Calculated properties

At the optB88-vdW//r²SCAN+rVV10 level, hexamethyldisilazane adsorbed on bare Mo(110) (1.12 nm² cell) (remark: not checked against measurements) shows a molecular adsorption energy (negative if bound) of -0.92 eV.

At the transition-state theory on rev-vdW-DF2//r²SCAN+rVV10 level, the reaction [C4H9S]* + Hf(MeCp)2Me2 → Me* + [C4H9S]Hf(MeCp)2Me (Hf(MeCp)2Me2 = dimethylbis(methylcyclopentadienyl)hafnium) at a full inhibitor layer of butanethiol (bound by BuSH + OH* → C4H9S* + H2O; 3.3 per nm²) on a-HfO2 slab with 6.7 surface OH per nm² (in-plane cell area 1.19 nm², pressure of the gas 10 Pa) (remark: not checked against measurements; an unconfirmed saddle; in the adsorbed product the ligand only bridges to the surface; one patch of a glass that a learned potential made; with estimated vibrations) shows a lg(k_rev/s⁻¹), T = 250 °C of 11.9.